the reaction TaF* → Ta* + F* on Si-terminated TaSi2(10-12) precovered with 2.6 SiCl per nm² (1.53 nm² cell) was studied in harmonic transition-state theory on rev-vdW-DF2 (remark: this method missed its lab check on clean surfaces' barriers), where its log10 of the forward rate coefficient in s⁻¹ at 200 °C equals -4.7, its log10 of the forward rate coefficient in s⁻¹ at 300 °C equals -1.8, its log10 of the forward rate coefficient in s⁻¹ at 400 °C equals 0.3 and its log10 of the reverse rate coefficient in s⁻¹ per surface site at 300 °C, for unit coverages of the reacting species equals 10.8.
Within harmonic transition-state theory on optB88-vdW//rev-vdW-DF2, the reaction Mo((CH3)3CN)2Cl2* → Mo((CH3)3CN)Cl2* + (CH3)3CN* on Mo(110) precovered with 11.4 H per nm² (1.75 nm² cell) (remark: the same calculation in rev-vdW-DF2 missed its lab check on clean surfaces' barriers; may be too fast, as any rise to the separated fragments isn't counted) is found to have a log10 of the forward rate coefficient in s⁻¹ at 200 °C of 5.2, a log10 of the forward rate coefficient in s⁻¹ at 300 °C of 6.3, a log10 of the forward rate coefficient in s⁻¹ at 400 °C of 7.1 and a log10 γ (reaction probability per gas-phase collision with the surface, no blocking by the layer, 300 °C) of 0.0.
the rearrangement cyclo[CH(CH₃)CH₂N(CH₃)₂SiO]* → SiN(CH₂CH(CH₃)(O))(CH₃)₂* on Ni (111) was studied in harmonic transition-state theory on optB88-vdW//rev-vdW-DF2 (remark: the same calculation in rev-vdW-DF2 missed its lab check on barriers), where its log10 of the forward rate coefficient in s⁻¹ at 200 °C equals -1.7, its log10 of the forward rate coefficient in s⁻¹ at 300 °C equals 0.7, its log10 of the forward rate coefficient in s⁻¹ at 400 °C equals 2.4 and its log10 kb(300 °C) in s⁻¹, backward reaction equals 10.3.
Within harmonic transition-state theory on rev-vdW-DF2, the reaction CHC(CF3)O* → CC(CF3)O* + H* on Rh(100) (remark: this method missed its lab check on barriers) is found to have a log10 of the forward rate coefficient in s⁻¹ at 200 °C of 5.6, a log10 of the forward rate coefficient in s⁻¹ at 300 °C of 7.0, a log10 of the forward rate coefficient in s⁻¹ at 400 °C of 8.0 and a log10 of the reverse rate coefficient in s⁻¹ per surface site at 300 °C, for unit coverages of the reacting species of 7.1.
Si₂H₆* dissociation into SiH₃SiH₂* and H* on Si-terminated NbSi₂(101̄2) with 6.5 preadsorbed Br atoms per nm² (1.53 nm² surface supercell) was studied in harmonic transition-state theory on RPBE//rev-vdW-DF2 (remark: the surface itself rearranges; an adsorbed state may be short-lived; the saddle has no imaginary mode on a rigid slab; DFT didn't follow the whole path; the reactant is unbound in this method, so this means little), where its log10 of the forward rate coefficient in s⁻¹ at 200 °C equals -0.6, its log10 of the forward rate coefficient in s⁻¹ at 300 °C equals 1.3 and its log10 of the forward rate coefficient in s⁻¹ at 400 °C equals 2.6.
the reaction Ni(CH2CHCH2)(Cp)* → Ni(CH2CHCH2)* + (Cp)* on Al/Ni-terminated NiAl(110) precovered with 2.1 CH3CH(CH2)CH3 per nm² (0.94 nm² surface supercell) was studied in harmonic transition-state theory on rev-vdW-DF2 (remark: this method missed its lab check on clean surfaces' barriers; DFT didn't follow the whole path; may be too fast, as any rise to the separated fragments isn't counted), where its log10 of the forward rate coefficient in s⁻¹ at 200 °C equals 3.9, its log10 of the forward rate coefficient in s⁻¹ at 300 °C equals 5.4, its log10 of the forward rate coefficient in s⁻¹ at 400 °C equals 6.5 and its log10 γ (reaction probability per gas-phase collision with the surface, no blocking by the layer, 300 °C) equals -5.9.
the reaction Sc(acac)3* + H* → Sc(acac)2* + Hacac* on Sc/Si-terminated ScSi(010) (axes c < a < b) (Hacac: acetylacetone (enol), acac: acetylacetonate) was studied in harmonic transition-state theory on rev-vdW-DF2 (remark: this method missed its lab check on barriers), where its log10 k_fwd (s⁻¹ per site, unit coverages) at 200 °C equals -14.8, its log10 k_fwd (s⁻¹ per site, unit coverages) at 300 °C equals -9.9, its log10 k_fwd (s⁻¹ per site, unit coverages) at 400 °C equals -6.4 and its log10 of the reverse rate coefficient in s⁻¹ per surface site at 300 °C, for unit coverages of the reacting species equals -8.8.
Within harmonic transition-state theory on r²SCAN+rVV10//rev-vdW-DF2, the reaction Ru(EtCp)(dmpd)* + O* → Ru(dmpd)* + cyclo[C(CH2CH3)CHCH(O)CHCH]* on Ru(10-11) (dmpd: 2,4-dimethylpentadienyl) (remark: the same calculation in rev-vdW-DF2 missed its lab check on barriers; only an estimate, as no saddle converged) is found to have a log10 k_fwd (s⁻¹ per site, unit coverages) at 200 °C of -2.6, a log10 k_fwd (s⁻¹ per site, unit coverages) at 300 °C of 0.2, a log10 k_fwd (s⁻¹ per site, unit coverages) at 400 °C of 2.1 and a log10 of the reverse rate coefficient in s⁻¹ per surface site at 300 °C, for unit coverages of the reacting species of -19.9.
H transfer from adsorbed CH₃OH to the Mo/Si-terminated tetragonal MoSi₂(110) surface to give CH₂OH* and H* was studied in harmonic transition-state theory on RPBE//rev-vdW-DF2 (remark: the barrier may be too low, as DFT didn't follow the whole path), where its log10 of the forward rate coefficient in s⁻¹ at 200 °C equals 0.1, its log10 of the forward rate coefficient in s⁻¹ at 300 °C equals 2.3, its log10 of the forward rate coefficient in s⁻¹ at 400 °C equals 3.8, its log10 of the reverse rate coefficient in s⁻¹ per surface site at 300 °C, for unit coverages of the reacting species equals 7.5 and its log10 of the reaction probability per incident gas molecule at 300 °C equals -12.0.
Within harmonic transition-state theory on optB88-vdW//rev-vdW-DF2, the dissociation of SiH₃Br* into SiH₂Br* and H* on the Si-terminated HfSi(210) surface (lattice parameters b < c < a) (remark: the same calculation in rev-vdW-DF2 missed its lab check on barriers; it probably has a faster way to split) is found to have a log10 of the forward rate coefficient in s⁻¹ at 200 °C of 10.3, a log10 of the forward rate coefficient in s⁻¹ at 300 °C of 10.8, a log10 of the forward rate coefficient in s⁻¹ at 400 °C of 11.2, a log10 of the reverse rate coefficient in s⁻¹ per surface site at 300 °C, for unit coverages of the reacting species of 10.4 and a log10 of the reaction probability per incident gas molecule at 300 °C of 0.0.
Within harmonic transition-state theory on r²SCAN+rVV10//rev-vdW-DF2, the reaction SiHN(CH3)2* → SiN(CH3)2* + H* on Ni/Si-terminated NiSi(010) (axes b < a < c) (remark: the same calculation in rev-vdW-DF2 missed its lab check on barriers) is found to have a log10 of the forward rate coefficient in s⁻¹ at 200 °C of 5.6, a log10 of the forward rate coefficient in s⁻¹ at 300 °C of 7.3, a log10 of the forward rate coefficient in s⁻¹ at 400 °C of 8.5 and a log10 of the reverse rate coefficient in s⁻¹ per surface site at 300 °C, for unit coverages of the reacting species of 6.4.
the reaction Ir(MeCp)(cod)* → Ir(MeCp)* + cod* on Ir(211) precovered with 7.7 NH per nm² (1.82 nm² cell, cod: 1,5-cyclooctadiene) was studied in harmonic transition-state theory on RPBE//rev-vdW-DF2 (remark: DFT didn't follow the whole path; may be too fast, as any rise to the separated fragments isn't counted; the reactant is unbound in this method, so this means little), where its log10 of the forward rate coefficient in s⁻¹ at 200 °C equals -8.8, its log10 of the forward rate coefficient in s⁻¹ at 300 °C equals -4.9 and its log10 of the forward rate coefficient in s⁻¹ at 400 °C equals -2.1.